{"compound": "La4PdPS2", "space_group": "P2/m", "method": "GGA-PBEsol", "incompressibility [GPa]": 80}
{"compound": "BaPt3Ni2", "space_group": "P6/mmm", "system": "neutral Pt on the Ni site, 36-atom cell, from the pure elements", "method": "SOGGA11", "remark": "doubtful: it includes the strain energy of another functional's geometry", "E_form [eV]": 0.13}
{"compound": "Co2HfSi2", "space_group": "I4/mmm", "system": "Y dopant on a Hf site, 1 in 5", "method": "OFR2", "remark": "doubtful: it includes the strain energy of another functional's geometry", "energy of substitution [eV]": -0.26}
{"compound": "Ti4VGe3", "space_group": "I4/mcm", "system": "(100) surface, 9.9 Å film", "method": "r²SCAN", "magnetic moment [μB/atom]": 0.26}
{"compound": "Ti3Ga2N", "space_group": "P4_132", "system": "(001) slab, 8.5 Å film", "method": "HSE", "remark": "doubtful: it includes the strain energy of another functional's geometry", "surface energy γ [J m-2]": 2.18}
{"compound": "Mg3HfPd4", "space_group": "P4/mmm", "method": "r²SCAN", "DOS near EF (about ±0.2 eV) [states/eV per atom]": 0.462}
{"compound": "Hf3O", "space_group": "P6_322", "system": "(11-20) slab, 13.8 Å film", "method": "r²SCAN", "DOS near EF (about ±0.2 eV) [states/eV per atom]": 0.634}
{"compound": "K2TlBr3", "space_group": "Immm", "system": "(001) slab, 13.9 Å film", "method": "HSE", "electron affinity (EA) [eV]": 1.21}
{"compound": "RbScTe2", "space_group": "P6_3/mmc", "system": "neutral vacant Sc site, 32-atom cell", "method": "r²SCAN", "remark": "doubtful: the moment doesn't fit the electron count, so bands are partly filled on this k-mesh", "total magnetic moment per cell [μB]": 1.176, "highest spin moment of any atom [μB]": 0.133}
{"compound": "Li2BaSrSb2", "space_group": "P-3m1", "method": "TASK", "theoretical minimum direct energy gap [eV]": 2.101}
{"compound": "Fe6PdPt", "space_group": "P4/mmm", "method": "PBEsol+DMFT", "largest local d moment surviving at long times in the paramagnet [μB]": 2.060, "largest instantaneous d-shell moment m_inst [μB]": 2.527}
{"compound": "Ga3AlP3Sb", "space_group": "Pmm2", "system": "neutral Ga on the Sb site, 32-atom cell, from the pure elements", "method": "r²SCAN", "remark": "doubtful", "E_form [eV]": 0.82}
{"compound": "GdCuO3", "space_group": "Pnma", "system": "(100) slab, 6.2 Å film", "method": "r²SCAN", "theoretical energy gap [eV]": 0.38}
{"compound": "MgZrPtAg", "space_group": "F-43m", "system": "(110) slab, 4.6 Å film", "method": "HSE", "remark": "doubtful: it includes the strain energy of another functional's geometry", "surface energy γ [J m-2]": 1.26}
{"compound": "WMo2VSe8", "space_group": "Pmm2", "system": "neutral H interstitial, 24-atom cell", "method": "r²SCAN", "DOS near EF (about ±0.4 eV) [states/eV per atom]": 0.232}
{"compound": "Cd4Hg3S5Se2", "space_group": "Cm", "system": "I substituting for Se (next to 3 Cd and 1 Hg), 1 in 6", "method": "PET-MAD-S 1.6 (machine-learned potential)", "energy of substitution [eV]": 0.07}
{"compound": "LaCuS2", "space_group": "P3m1", "system": "(11-20) slab, 8.1 Å film", "method": "r²SCAN", "average nearest-neighbor distance ⟨dNN⟩ [Å]": 2.403, "film thickness measured between the outermost atomic centers [Å]": 6.436, "minimum nearest-neighbour distance [Å]": 2.243}
{"compound": "Rh5CoAl4", "space_group": "P4/mmm", "system": "(110) slab, 8.3 Å film", "method": "vdW-DF", "remark": "doubtful: it includes the strain energy of another functional's geometry", "surface energy γ [J m-2]": 1.76}
{"compound": "MnAl2Ge", "space_group": "Cmcm", "system": "(001) slab, 3.9 Å film", "method": "HSE", "magnetic moment [μB/atom]": 0.43}
{"compound": "PdNiAuIn2", "space_group": "P3m1", "method": "BLYP", "remark": "doubtful: it includes the strain energy of another functional's geometry", "formation enthalpy [eV atom⁻¹]": -0.19}
{"compound": "SnGePb5Si", "space_group": "P222", "method": "PET-OMAD-S (machine-learned potential)", "GH [GPa]": 12.75, "VRH-averaged elastic modulus E [GPa]": 34.28, "highest Γ-point phonon frequency of the simulation cell [cm^-1]": 262.0, "VRH Poisson's ratio": 0.344, "longitudinal wave velocity of the polycrystalline aggregate [km/s]": 2.686, "vt (polycrystal) [km/s]": 1.310}
{"compound": "CdVO3", "space_group": "Pnma", "system": "(100) slab, 7.1 Å film", "method": "r²SCAN+D3(BJ)", "ionisation energy [eV]": 3.89}
{"compound": "Sr3In7Ga4", "space_group": "P-1", "system": "neutral vacant In site (4-fold site), 28-atom cell", "method": "r²SCAN", "remark": "doubtful: the result may have an error that comes from the set-up or the analysis", "mean radial displacement of the defect's first coordination shell (positive outward) [Å]": -0.073}
{"compound": "BaBi2O6", "space_group": "Fddd", "system": "(010) slab, 6.1 Å film", "method": "HSE", "ionisation energy [eV]": 7.29}